IrNiCuAl2 (P3m1, No. 156) (at 3 gigapascals) was studied in HSE06, where its density of states within about 0.2 eV of the Fermi level equals 0.332 states/eV per atom.
Pt2Co7Ni (P3m1) (at 20 GPa) was studied in PBEsol, where its density of states within about 0.2 eV of the Fermi level equals 0.775 states/eV per atom, its spin polarisation near the Fermi level equals -55.48 % and its largest spin moment on one atom equals 1.700 μB.
Hf2Mn3Fe (R-3m, No. 166) was studied in GAM, where its density of states within about 0.2 eV of the Fermi level equals 0.946 states/eV per atom, its spin polarisation near the Fermi level equals 54.30 % and its largest spin moment on one atom equals 1.791 μB.
Within HSE06, ZrCoGe2 (P4/nmm, No. 129) is found to have a density of states within about 0.2 eV of the Fermi level of 0.295 states/eV per atom.
Within vdW-DF-C09, IrPt2Si4 (C2/m, No. 12) is found to have a density of states within about 0.2 eV of the Fermi level of 0.242 states/eV per atom.
Mo2RhNi (Pmmn, No. 59) (+2.25% (001) biaxial strain, out-of-plane dimension fixed) was studied in PBEsol, where its density of states within about 0.2 eV of the Fermi level equals 0.721 states/eV per atom, its energy relative to the unstrained cell equals 25.58 meV/atom and its mean in-plane stress, positive in tension equals 12.98 GPa.
TiMoCo6 (P-6m2) was studied in PBEsol, where its density of states within about 0.2 eV of the Fermi level equals 0.919 states/eV per atom.
Within PBEsol, LiBi (R-3m, No. 166) is found to have a density of states within about 0.2 eV of the Fermi level of 0.377 states/eV per atom and a mean Fermi velocity of 9.596 10⁵ m/s.
Within WC, Sn4C5 (C2/m) (on the lattice of Sn4N5) is found to have a density of states within about 0.2 eV of the Fermi level of 0.533 states/eV per atom.
CaAsF (Cmcm, No. 63) was studied in r²SCAN (remark: doubtful: the k-mesh, or the interpolation on it, may be too coarse), where its density of states within about 0.2 eV of the Fermi level equals 0.112 states/eV per atom.
Within r²SCAN, NaCl-type HgS is found to have a density of states within about 0.2 eV of the Fermi level of 0.431 states/eV per atom, a mean Fermi velocity of 5.233 10⁵ m/s, an elastic constant C11 of 89.47 GPa, an elastic constant C12 of 71.42 GPa and an elastic constant C44 of 25.81 GPa.
Within LDA, Cr3Sn (Pm-3n, No. 223) is found to have a density of states within about 0.2 eV of the Fermi level of 0.954 states/eV per atom.
Y2Mn3FeSi4 (P-4m2, No. 115) (sheared by +3% between the [001] and [110] axes) was studied in EV93, where its density of states within about 0.2 eV of the Fermi level equals 0.515 states/eV per atom, its spin polarisation near the Fermi level equals -19.29 % and its largest spin moment on one atom equals 2.140 μB.
MoNiAg2Al6 (Amm2, No. 38) (at 3 gigapascals) was studied in LDA, where its density of states within about 0.2 eV of the Fermi level equals 0.333 states/eV per atom.
In4AlSb5 (R-3m) was studied in PBEsol, where its density of states within about 0.2 eV of the Fermi level equals 0.588 states/eV per atom.
Within HLE17, TiNi2Si3 (R3m) is found to have a density of states within about 0.2 eV of the Fermi level of 0.372 states/eV per atom.
Within rMS-RPBEl, HoCoC (P42/mmc, No. 131) is found to have a density of states within about 0.2 eV of the Fermi level of 1.760 states/eV per atom, a spin polarisation near the Fermi level of -82.24 % and a largest spin moment on one atom of 3.675 μB.
Sc4SbTe3 (Pmm2, No. 25) was studied in r2SCAN-L, where its density of states within about 0.2 eV of the Fermi level equals 0.623 states/eV per atom.
Ca2La2Pd2CuAg (Cm, No. 8) was studied in MS-B86bl, where its density of states within about 0.2 eV of the Fermi level equals 0.671 states/eV per atom.
Within r2SCAN-L, PdAu3In6 (P3m1, No. 156) is found to have a density of states within about 0.2 eV of the Fermi level of 0.375 states/eV per atom.
Within HSE06+D3(BJ), V3O4Se2 (P3m1, No. 156) is found to have a density of states within about 0.2 eV of the Fermi level of 0.101 states/eV per atom, a spin polarisation near the Fermi level of 41.01 % and a largest spin moment on one atom of 1.009 μB.
Within PBEsol, CeCoSb2 (P4/nmm) is found to have a density of states within about 0.2 eV of the Fermi level of 0.993 states/eV per atom, a spin polarisation near the Fermi level of -8.04 % and a largest spin moment on one atom of 1.001 μB.
Within rev-vdW-DF2, ZrWS3Se (Pm, No. 6) (+1.5% uniaxial deformation along [001]) is found to have a density of states within about 0.2 eV of the Fermi level of 0.546 states/eV per atom, an energy relative to the unstrained cell of 1.901 meV/atom and a uniaxial stress, positive in tension of 2.041 GPa.
Within r2SCAN+D3(BJ)-ATM, CuIn5 (P4/mmm, No. 123) (remark: doubtful) is found to have a density of states within about 0.2 eV of the Fermi level of 0.435 states/eV per atom.